## amorphous Hf72Al28 oxide
r2SCAN results
remark: a learned potential made the glass
static dielectric constant: 17.2

## melt-quenched amorphous Ge5As24Se66S5
r2SCAN with HSE06's shift results
remark: a learned potential made the glass; this method failed a lab check: Tauc gap, between like materials
theoretical Tauc gap: 1.64 eV

## amorphous Zr93Lu7 oxide
r2SCAN with HSE06's shift results
remark: a learned potential made the glass
theoretical Tauc gap: 5.04 eV
refractive index at 633 nm: 2.214

## melt-quenched amorphous Ni68Ti6N26
r2SCAN results
remark: a learned potential made the glass
density: 7.480 g/cm³
mean coordination: 10.2
mean bond length: 2.402 Å
formation energy: -0.0389 eV/atom

## melt-quenched amorphous Si0.63Y0.37O1.388N0.284
r2SCAN with HSE06's shift results
remark: a learned potential made the glass
theoretical Tauc gap: 5.33 eV
refractive index at 633 nm: 1.776

## amorphous Al68La26Ti6 oxide
r2SCAN results
remark: a learned potential made the glass
static dielectric constant: 13.7

## melt-quenched amorphous 79.5SiO2·20.5Al2O3
a learned potential results
density: 2.360 g/cm³
number density: 70.58 atoms/nm³
mean coordination of the cations: 4.066

## melt-quenched amorphous 55.9In2O3·30.5SiO2·13.6Ga2O3
r2SCAN+rVV10 results
remark: a learned potential made the glass
density: 5.796 g/cm³
Young's modulus: 96.5 GPa
mean coordination of the cations: 5.16
mean bond length: 2.045 Å
formation energy: -2.05 eV/atom

## melt-quenched amorphous 52.6SnO2·30.4ZnO·10.5In2O3·6.4Ga2O3
r2SCAN+rVV10 results
remark: a learned potential made the glass
density: 6.333 g/cm³
Young's modulus: 117 GPa
mean coordination of the cations: 5.36
mean bond length: 2.056 Å
formation energy: -1.76 eV/atom

## amorphous Y90Hf10 oxide
r2SCAN with HSE06's shift results
remark: a learned potential made the glass
theoretical Tauc gap: 5.34 eV
refractive index at 633 nm: 1.996

## amorphous Al57Ti37W6 oxide
r2SCAN results
remark: a learned potential made the glass
static dielectric constant: 14.3

## melt-quenched amorphous 45.3TiO2·36.8PbO·12.6HfO2·5.3Nb2O5
r2SCAN results
remark: a learned potential made the glass
static dielectric constant: 26.5